When O<sub>4</sub>ScTa in P2<sub>1</sub>/c (keeping the YTaO<sub>4</sub> lattice) is calculated with MS2, the hole mass (harmonic mean over directions) is 2.626 m_e.
We ran EAM (force field) on CoAl4 in I4/m (-0.8% uniaxial strain along [001]) and found that its volume is 15.4 Å³ per atom.
When Ag<sub>2</sub>NbO<sub>6</sub>Ta in Amm2 is calculated with revPBE, the formation energy is -1.83 eV per atom.
When PtS<sub>2</sub>Se<sub>6</sub>W<sub>3</sub> in P3m1 is calculated with PBE+D3(BJ), the density of states within about 0.4 eV of the Fermi level is 0.232 states/eV per atom.
We ran SevenNet-l3i5 (machine-learned potential) on Ti2NbCP2 in P3m1 and found that its lowest optical phonon at the zone centre (negative if imaginary) is 102.7 cm⁻¹.
When KNbS<sub>3</sub> in R3m is calculated with MS2, the computed smallest direct gap is 1.615 eV.
We ran PBE+D3(BJ) on Mo<sub>2</sub>S<sub>8</sub>VW in P3m1 (keeping the NbWMo<sub>2</sub>S<sub>8</sub> lattice) and found that its mean distance to the nearest neighbour is 2.396 Å and its mean distance from the V site to its 6 nearest neighbours is 2.356 Å.
We ran AM05 on Ba<sub>2</sub>F<sub>12</sub>TaY in C222 (uniaxially strained by +2% along [010]) (remark: doubtful) and found that its electron effective mass is 7.39 electron masses.